{"compound": "bixbyite indium oxide", "system": "Zn_In–V_In, on the In site with 6 O neighbours at a mean 2.18 Å and the In site with 6 O neighbours at a mean 2.19 Å, net spin 3 μB at charge +1 and 2 μB at charge 0", "method": "HSE", "remark": "the same atoms are lower as another defect; the spin is unsure; the carrier changes its orbital on the way; the host also self-traps holes; from an extrapolated curve; such barriers missed their lab check, and real ones can be far lower", "classical capture barrier from the configuration-coordinate curves (hole capture at charge 0) [eV]": 0.00}
{"compound": "aluminum nitride", "system": "B_Al–V_N, net spin 0 μB at charge +1 and 1 μB at charge 0", "method": "HSE", "remark": "such barriers missed their lab check, and real ones can be far lower", "classical capture barrier from the configuration-coordinate curves (electron capture at charge +1) [eV]": 0.03, "Marcus capture barrier (electron capture at charge +1) [eV]": 0.00}